First-principles data

substitutional Sb on Si sites at the WSi2(110)/TiN(111) interface (tetragonal WSi2, N-terminated TiN), Γ = 1/0.71 atoms/nm², 4:9 interface supercell, twisted by 0.2°, TiN lattice strained 1.2% and 0.4% | DFT-r2SCAN (remark: not checked against measurements; an idealized interface, with no sites tried inside the TiN; the fracture surfaces are metastable) | fracture-surface segregation energy of a substitutional solute relative to bulk WSi2, solute on the WSi2 side (negative if bound): -3.83 eV